First-principles data

Crystal	System	Theory	Internuclear distance of the carbon-hydrogen bond [Å]	Internuclear distance of the carbon-silicon bond [Å]
low-cristobalite SiO$_{2}$(101) with surface Si–CH$_{3}$ species at an areal density of 4.9 nm⁻²	surface C atom (bonded to 3 H and Si; 0.5 Å below the surface's top heavy atom; one of 4 alike)	r²SCAN+rVV10	1.09	1.84